First-principles data

Q: What does r2SCAN give for 3R delafossite YCuO₂ ((112̄0)-plane biaxial strain: -2%)?
A: The mean atomic volume is 15 Å³ per atom.

Q: What does r2SCAN give for magnesium zinc selenide (MgZnSe₂) (Pmma, orthorhombic)?
A: The mean atomic volume is 23 Å³ per atom.

Task: estimate the PBEsol result for Zr₄AgZn₃ intermetallic (P4/mmm, tetragonal).
Answer: mean atomic volume 18 Å³ per atom

Q: What does MACE-MPA-0 (machine-learned potential) give for iron rhodium cobalt silicide (FeRhCoSi) (F4̄3m, cubic) (uniaxial strain ∥ [001]: +1%)?
A: The mean atomic volume is 12 Å³ per atom.